Calculated properties

first transition state in the aqueous cleavage of the Si-Si bond of Si(OH)2-Si on an edge of a ten-atom cage cut from silicon and capped with H, as on a (100) face (a cluster model of silicon) by HF2⁻ with NH4⁺, 3 further explicit waters, etchant at 1 mol/L, its parts already together, associative path; at this point: Si-F forms by B3LYP-D4/C-PCM -> Si–Si(leaving group) distance 2.349 Å, modulus of the imaginary frequency ω_i 87 cm⁻¹, r(Si–F, forming) 2.341 Å, attack angle relative to the bond to the leaving group 81 deg
AlMe2(OiPr) adsorbed on bare β-Si3N4(0001), not dissociated, surface concentration 0.67E14 cm-2 by rev-vdW-DF2//r²SCAN+rVV10 (remark: not checked against measurements; counts from the monomer, though the vapour can be largely dimers; the surface is metastable, as it has a lower form; at best metastable, as a reacted form is lower in r2SCAN+rVV10) -> electronic adsorption energy ΔE_ads, exothermic negative -4.87 eV
gallium antimonide-I, Va_Sb center, overall spin moment 1 μB when the defect charge is 0, 0 μB when it is -1 by HSE06 hybrid DFT (remark: one charge is never the lowest (negative U); the same atoms are lower as another defect; such values missed their lab check) -> ΔE_rel at q = -1, initial geometry q = 0 0.44 eV
zinc-blende ZnS in F-43m, Mo on Zn's site, in the growth that favours it most, with chemical potentials relative to the elements of 0 eV for Mo and -0.5 eV for Zn by r²SCAN with HSE06 band edges (remark: not checked against measurements) -> defect formation energy at the valence band maximum (q = +2) -0.42 eV, defect formation energy at the valence band maximum (q = +1) 0.86 eV, defect formation energy at the valence band maximum (q = 0) 2.94 eV, defect formation energy at the valence band maximum (q = -1) 6.55 eV, defect formation energy at the valence band maximum (q = -2) 9.65 eV, defect formation enthalpy with the Fermi energy at midgap 2.55 eV
diamond cubic Si in Fd-3m, Au on Si's site next to interstitial Cr, charge 0, spin 3/2, about C3v symmetry, nucleus: Si with 4 Si at 2.36 to 2.42 Å and 1 Cr at 2.75 Å, 2.75 Å from the atom with the most spin, mean of 3 alike by PBEsol on HSE06 geometries (remark: may be spin-contaminated; sensitive to the k-mesh; the isotropic part lacks core polarization) -> isotropic ²⁹Si hyperfine parameter A_iso 1.48 MHz, ²⁹Si anisotropic hyperfine parameter b (with A∥ = a + 2b) -2.19 MHz
amorphous In-Ga-Zn-O (In:Ga:Zn = 2:3:1), Zn atom (bonded to 4 O; 3.05 Å from the defect) at an O vacancy holding two H (charge +2; as one H on metal and a hydroxyl; the missing O was bonded to 2 In and 1 Ga; nearest metals Ga at 1.8 Å, In at 2.1 Å, In at 2.5 Å, Ga at 2.9 Å and Zn at 3.1 Å) by r2SCAN meta-GGA (remark: such values missed their lab check; a learned potential made the glass; the sign means little, as η is near 1) -> nuclear quadrupole coupling constant C_Q of ⁶⁷Zn -24.7 MHz, quadrupolar asymmetry parameter η_Q 0.94
5-layer WS₂ (AbA/CaC/BcB/CaC/AbA stacking), site order: bottom to top, uppercase = anion by optB86b-vdW (remark: not checked against measurements; this method probably binds layers somewhat too strongly) -> interlayer adhesion energy per interface 25.10 meV/Å²
monoclinic ZrO2 in P21/c, Pd on Zr's site, charge +2, spin 1, about C1 symmetry, nucleus: O with 3 Zr at 2.06 to 2.14 Å, 4.75 Å from the atom with the most spin by PBEsol on HSE06 geometries (remark: a lower, rearranged state exists) -> isotropic hyperfine parameter a for ¹⁷O -3.00 MHz, ¹⁷O dipolar hyperfine coupling T (A∥ = a_iso + 2T) -7.29 MHz, Voronoi atomic spin population ρ 0.096 electrons
amorphous In-Ga-Zn-O (In:Ga:Zn = 10:1:1), In atom (bonded to 6 O; 3.85 Å from the defect) at an O vacancy (charge +2; the missing O was bonded to 4 In; nearest metals In at 2.0 Å, In at 2.2 Å, In at 2.3 Å, In at 2.3 Å and Ga at 3.4 Å) by r2SCAN meta-GGA (remark: such values missed their lab check, which had only other elements; a learned potential made the glass) -> ¹¹⁵In quadrupolar coupling constant C_Q -197 MHz, quadrupolar asymmetry parameter η_Q 0.52
SiI₂(a) → SiI(a) + I(a) on CoSi₂(110)-Co/Si by harmonic transition-state theory on r²SCAN+rVV10//rev-vdW-DF2 (remark: the same calculation in rev-vdW-DF2 missed its lab check on barriers) -> lg(k_rev/s⁻¹) at 300 °C, site-normalised, unit coverages 3.0, log10 of the reactive sticking probability at 300 °C 0.0
Au at a Σ17(530)[001] STGB of bcc Mo, 1 solute atom per 0.87 nm² by RPBE (remark: the same calculation in r2SCAN missed its lab check) -> minimum segregation energy over all sites, relative to a substitutional site in bulk Mo (negative if bound) -1.04 eV
penetration of atomic fluorine into the silicon-terminated (110) surface of Mo₃Si, 4.4 F/nm² adlayer (3/cell), weakest-bound atom, subsurface ≤ 2.15 Å deep → 2.15–4.3 Å deep, most stable site of each range, rest on the surface by rev-vdW-DF2 (remark: not checked against measurements) -> prefactor of the rate constant at 300 °C 6.1e+12 s⁻¹
α-cristobalite SiO₂(101) with 4.9 single Si-OH groups per nm², reaction O-Co(iPr-amd)* + H2 → O-CoH* + HiPr-amd (co-reactant's ligand exchange; following O-H* + Co(iPr-amd)2 → O-Co(iPr-amd)* + HiPr-amd; the grafted Co is bonded to one O and one OH of the surface; iPr-amd = N,N'-diisopropylacetamidinato), 1.63 nm² supercell by r²SCAN+rVV10 (remark: the reference surface isn't in its lowest form; the reference surface relaxed to a lower form) -> transition-state interatomic distance of the H–N bond made in the reaction 1.42 Å, transition-state interatomic distance of the Co–H bond made in the reaction 1.71 Å, d(H–H) at the TS (bond cleaved) 0.98 Å, transition-state interatomic distance of the Co–N bond broken in the reaction, smaller of two values 2.00 Å, transition-state interatomic distance of the Co–N bond broken in the reaction, larger of two values 2.39 Å, lower bound on the imaginary frequency of the transition state 906 cm⁻¹
Sc on Hf's site near the interface of monoclinic HfO2(001) on amorphous SiO2, 1.1 Å into the monoclinic HfO2 from interface 2, at a site bonded to 7 O by HSE06 hybrid DFT (remark: one site in one model; involves a charge at which the stack's own anions bond to each other; this method missed its lab check) -> U_eff (q = 0) 0.00 eV
diniobium nitride in P-31m, no. 162, bound F–vacancy pair, with the vacancy on the Nb site,, F coordination: 3 Nb + 3 N by r2SCAN meta-GGA (remark: not checked against measurements) -> binding energy E_b between the vacancy and the F interstitial (zero-point vibrations omitted, positive if binding is favourable) 2.35 eV, binding energy E_b between the vacancy and the F interstitial (zero-point vibrations included, positive if binding is favourable) 2.37 eV
amorphous InGaO_x (In/Ga = 1/5), Ga atom (bonded to 4 O; 3.07 Å from the defect) at an O vacancy (charge 0; the missing O was bonded to 4 Ga; nearest metals Ga at 1.9 Å, Ga at 1.9 Å, Ga at 2.4 Å, Ga at 2.8 Å and Ga at 3.1 Å) by HSE06 on r²SCAN geometries (remark: such values missed their lab check; a learned potential made the glass; includes a lasting rearrangement of the glass; the sign means little, as η is near 1) -> C_Q (e²qQ/h) of ⁷¹Ga -20.3 MHz